Computed values

* MoS₈Sn₃ [R3̄m], under biaxial strain of -1.2% in the (112̄0) plane: MACE-MPA-0 (machine-learned potential) energy relative to the unstrained cell 1.649 meV/atom, mean in-plane stress, positive in tension -0.975 GPa
* WMo5 [P2/m], -1.5% uniaxial strain along [100]: EAM (force field) energy relative to the unstrained cell 3.674 meV/atom, uniaxial stress, positive in tension -5.090 GPa
* Ge₃SnTe₄ [Pm], under biaxial strain of -1% in the (001) plane: rev-vdW-DF2 energy relative to the unstrained cell 1.622 meV/atom, mean in-plane stress, positive in tension -0.782 GPa
* ZrTa2Nb3N6 [Cm], +0.75% uniaxial strain along [001]: PET-MAD-S 1.6 (machine-learned potential) energy relative to the unstrained cell 0.795 meV/atom, uniaxial stress, positive in tension 3.143 GPa
* Pb₃S₂Se₂Sn [Pmmm], under uniaxial strain of -2% in the [100] direction: GGA-PBE energy relative to the unstrained cell 2.097 meV/atom, uniaxial stress, positive in tension -1.173 GPa
* Hf₅N₅O₂ [C2/m], under uniaxial strain of -1.5% in the [010] direction: r²SCAN (remark: doubtful) energy relative to the unstrained cell 4.500 meV/atom
* MAX-phase CGeTi₂, under uniaxial strain of +2% in the [0001] direction: r²SCAN energy relative to the unstrained cell 4.179 meV/atom, uniaxial stress, positive in tension 5.078 GPa
* AgCrSeTe [R3m], under biaxial strain of +1.5% in the (0001) plane: SevenNet-0 (machine-learned potential) energy relative to the unstrained cell 2.600 meV/atom, mean in-plane stress, positive in tension 1.142 GPa
* Si₄TiV [P2/c], under uniaxial strain of +2% in the [100] direction: CHGNet 0.3.0 (machine-learned potential) energy relative to the unstrained cell 0.968 meV/atom, uniaxial stress, positive in tension 1.216 GPa
* Cd₂S₃SeZn₂ [P3m1], under biaxial strain of -1.5% in the (0001) plane: GGA-PBEsol energy relative to the unstrained cell 3.991 meV/atom, mean in-plane stress, positive in tension -1.734 GPa
* GeO₄Si [Cmmm], (001)-plane biaxial strain: +3%, cell clamped out of plane: PBE+D3 energy relative to the unstrained cell 21.34 meV/atom, mean in-plane stress, positive in tension 11.68 GPa
* GeO₆Pb₂Zr [Amm2], under biaxial strain of -3.6% in the (100) plane: PET-MAD-S 1.6 (machine-learned potential) energy relative to the unstrained cell 17.06 meV/atom, mean in-plane stress, positive in tension -5.907 GPa
* alpha-silicon nitride, (0001)-plane biaxial strain: +1%, cell clamped out of plane: GFN1-xTB (tight binding) energy relative to the unstrained cell 3.051 meV/atom, mean in-plane stress, positive in tension 4.229 GPa
* N₇Ti₆Zr [C2/m], under biaxial strain of +0.8% in the (001) plane: PET-OMAD-S (machine-learned potential) energy relative to the unstrained cell 1.759 meV/atom, mean in-plane stress, positive in tension 3.622 GPa
* boron nitride [F4̄3m], under uniaxial strain of +1.2% in the [110] direction: r²SCAN energy relative to the unstrained cell 2.389 meV/atom, uniaxial stress, positive in tension 10.72 GPa
* zirconium titanate [P2₁/m], under biaxial strain of -0.75% in the (100) plane: GGA-PBE energy relative to the unstrained cell 1.322 meV/atom, mean in-plane stress, positive in tension -2.439 GPa
* CuPt-type AlInP₂, under uniaxial strain of +1.5% in the [112̄0] direction: rev-vdW-DF2 energy relative to the unstrained cell 1.600 meV/atom, uniaxial stress, positive in tension 1.452 GPa
* As₄Li₇V [C2/c], shear strain of +3.6% between the [100] and [010] directions: PET-MAD-S 1.6 (machine-learned potential) energy relative to the unstrained cell 1.928 meV/atom, shear stress 0.974 GPa
* Co₃Fe [Pmm2], under biaxial strain of -1% in the (001) plane: EAM (force field) energy relative to the unstrained cell 1.628 meV/atom, mean in-plane stress, positive in tension -2.535 GPa
* GeSi [P6₃mc], (0001)-plane biaxial strain: -4.5%, cell clamped out of plane: LDA energy relative to the unstrained cell 65.27 meV/atom, mean in-plane stress, positive in tension -12.36 GPa
* CdCl₄Zn, atomically thin sheet, in-plane εxx = εyy = +1.2%: LDA energy relative to the unstrained cell 1.820 meV/atom, mean in-plane stress, positive in tension 0.622 N/m
* MgO₅Zn₄ [I4̄], under biaxial strain of -2% in the (001) plane: rigid-ion Morse (force field) energy relative to the unstrained cell 2.515 meV/atom, mean in-plane stress, positive in tension -1.800 GPa
* Na₄O₈SSe [F222], under uniaxial strain of -1.2% in the [100] direction: r2SCAN+D3(BJ) energy relative to the unstrained cell 0.413 meV/atom, uniaxial stress, positive in tension -0.880 GPa
* Ni3Sn2Sb2 [Cm], +3% biaxial strain in the (001) plane: MACE-MPA-0 (machine-learned potential) energy relative to the unstrained cell 14.00 meV/atom, mean in-plane stress, positive in tension 3.863 GPa
* Ge3SiO8 [C2/m], -2.4% uniaxial strain along [001], other dimensions held: rigid-ion Morse (force field) energy relative to the unstrained cell 7.677 meV/atom, uniaxial stress, positive in tension -11.48 GPa
* tetragonal SRO [I4/mcm], under uniaxial strain of +2% in the [001] direction: PET-OMat-S (machine-learned potential) energy relative to the unstrained cell 2.673 meV/atom, uniaxial stress, positive in tension 3.351 GPa
* L10 FeNi [P4/mmm], under biaxial strain of +1.5% in the (100) plane: SevenNet-l3i5 (machine-learned potential) energy relative to the unstrained cell 5.721 meV/atom, mean in-plane stress, positive in tension 5.432 GPa
* InPS₄ [I4̄], under biaxial strain of +0.75% in the (100) plane: GGA-PBEsol energy relative to the unstrained cell 0.371 meV/atom, mean in-plane stress, positive in tension 0.328 GPa
* BaGaGeH [P3m1], +4.5% biaxial strain in the (11-20) plane: GGA-PBE energy relative to the unstrained cell 22.60 meV/atom, mean in-plane stress, positive in tension 3.373 GPa
* NbW2MoSe8 [Pmm2], +1.5% biaxial strain in the (010) plane: GFN1-xTB (tight binding) energy relative to the unstrained cell 4.425 meV/atom, mean in-plane stress, positive in tension 2.335 GPa
* AuGdIn [P6̄2m], shear strain of +3% between the [112̄0] and [0001] directions: CHGNet 0.3.0 (machine-learned potential) energy relative to the unstrained cell 0.958 meV/atom, shear stress 0.424 GPa
* Na2PtO2 [Immm], +0.5% uniaxial strain along [001]: GGA-PBE energy relative to the unstrained cell 0.074 meV/atom, uniaxial stress, positive in tension 0.474 GPa